{"formula": "O vacancy near the interface of an amorphous Al2O3 layer on a WSe2 monolayer", "case": "a-Al2O3 side, 2.5 Å from interface 2, site with 3 Al nearest neighbors", "xc": "r2SCAN+rVV10", "remark": "one site in one model; a metastable level in HSE06; not converged with the cell's size; a lower structure may be missing; the same calculation in HSE06 missed its lab check", "transition level above valence band of monolayer WSe2 (+2/+1) [eV]": 0.55}
{"formula": "rupture of the silicon–carbon bond of the low-k organosilicate model compound Si(OH)3-CH3 by the F⁻ anion in an aqueous medium", "case": "4 added explicit waters, c(etchant) = 1 mol/L, along the associative path", "xc": "r2SCAN-D4/SMD//B3LYP-D4", "remark": "this method missed its lab check", "Gibbs energy of the reactant complex relative to the separated reactants (25 °C) [kJ/mol]": 3.1, "Gibbs energy of the first transition state relative to the separated reactants (Si-F forms, 25 °C) [kJ/mol]": 51.3, "Gibbs energy of the intermediate relative to the separated reactants (adduct, 25 °C) [kJ/mol]": 37.7, "Gibbs energy of the second transition state relative to the separated reactants (Si-C breaks and H transfer, 25 °C) [kJ/mol]": 144.1, "Gibbs energy of the product complex relative to the separated reactants (25 °C) [kJ/mol]": -80.0}
{"formula": "bare (10-10) facet of AlN", "case": "band of the C-H stretch of CH3 bonded to N (the 5th highest in wavenumber of 6 such; one mode per cell) at the reacting site after the step Hf(NMe2)4 → Hf(NMe2)3* + NMe2*, 0.9 nm² surface cell", "xc": "HSE06-D3(BJ)", "remark": "the product may have lower forms", "harmonic wavenumber [cm-1]": 2941}
{"formula": "tetragonal SrTiO3", "sg": "I4/mcm, tetragonal", "case": "substitutional tantalum on the titanium site (Ta_Ti), charge +1, atom: O with 1 Ta at 1.97 Å, 1 Ti at 2.00 Å and 4 Sr at 2.67 to 2.94 Å, 2.0 Å from the defect", "xc": "r2SCAN ΔSCF", "remark": "such values missed their lab check", "core-level O 1s binding-energy shift (relative to the same site in the perfect crystal) [eV]": 0.40, "core-level O 1s binding-energy shift (relative to the mean over O's sites in the perfect crystal) [eV]": 0.40, "initial-state part of the O 1s shift (relative to the same site in the perfect crystal) [eV]": 0.24, "final-state (screening) part of the O 1s shift (relative to the same site in the perfect crystal) [eV]": 0.16}
{"formula": "bare Cu(111) slab", "case": "surface Cu atom (bonded to 9 Cu, and to C of the adsorbate; 0.2 Å above the adsorbate-free surface's top heavy atom; one of 2 alike) beside intact adsorbed RuCpEt(CO)2, adsorption density 1.14 nm⁻²", "xc": "r2SCAN on r2SCAN+rVV10 geometries", "Bader charge of Cu (ground state) [e]": 0.07, "Bader charge of Cu (with the core hole, counting its charge) [e]": 0.54}
{"formula": "alpha-Ge", "case": "tin-phosphorus pair (Sn_Ge–P_Ge), at the measured lattice, charge +1, atom: Sn with 1 P at 2.56 Å and 3 Ge at 2.59 to 2.60 Å, part of the defect", "xc": "HSE06 ΔSCF on r2SCAN geometries", "remark": "such values missed their lab check, which had only other elements; one k-point can split like atoms by about 0.3 eV", "core-level Sn 3d binding-energy shift (relative to Sn on Ge's site at charge 0) [eV]": 0.60}
{"formula": "InGaZnO4 quenched into the amorphous state at 270 K ps⁻¹", "case": "Zn atom (bonded to 5 O; to 4 O without the defect; 3.53 Å from the defect) at an O vacancy (charge +2; the missing O was bonded to 1 In, 1 Ga and 1 Zn; nearest metals Zn at 1.9 Å, In at 2.2 Å, Zn at 2.5 Å, Ga at 3.1 Å and Zn at 3.4 Å)", "xc": "r2SCAN meta-GGA", "remark": "not checked against measurements; a learned potential made the glass; includes a lasting rearrangement of the glass; without the cell's charged background, about 0.2 eV higher per unit of positive charge; with the core hole its sign may differ", "initial-state Zn 1s binding-energy shift (relative to its element's mean in the defect-free film) [eV]": -0.21, "initial-state Zn 1s binding-energy shift (relative to the same atom without the defect) [eV]": -0.53}
{"formula": "Si-O bond breaking by H2O in the water-solvated SiF3-OSiH3 cluster model of SiO2", "case": "1 extra explicit H2O, pure water, associative mechanism", "xc": "ωB97M-V/SMD//B3LYP-D4", "remark": "this method missed its lab check", "Gibbs energy of the reactant complex relative to the separated reactants (25 °C) [kJ/mol]": 17.5, "Gibbs energy of the first intermediate relative to the separated reactants (adduct, 25 °C) [kJ/mol]": 15.2, "Gibbs energy of the second transition state relative to the separated reactants (2 H transfers, 25 °C) [kJ/mol]": 53.3, "Gibbs energy of the second intermediate relative to the separated reactants (adduct, 25 °C) [kJ/mol]": 28.2, "Gibbs energy of the third transition state relative to the separated reactants (Si-O breaks, 25 °C) [kJ/mol]": 31.5, "Gibbs energy of the product complex relative to the separated reactants (25 °C) [kJ/mol]": 24.8}